compound; symmetry; case; theory; remark; bulk modulus [GPa]
CuHf; Pm-3m; -; SevenNet-l3i5 (machine-learned potential); -; 135
ScAl2Ga2N5; I-4m2; -; MACE-MPA-0+D3(BJ) (machine-learned potential); -; 169
Ti5Zn3; Cmmm; -; GGA-PBEsol; -; 118
WRu4; I4/m; lattice parameters set to WAl4 values; MACE-MPA-0 (machine-learned potential); -; 289
WCo; Pm-3m; -; EAM (force field); not the ground state; 261
MnGe7SeTe7; Cm; -; PET-OMat-S (machine-learned potential); -; 31
WC-type molybdenum monocarbide; -; -; PET-OMat-S (machine-learned potential); -; 347
Sc3Cu2Ag3; P-62m; -; SevenNet-l3i5 (machine-learned potential); -; 80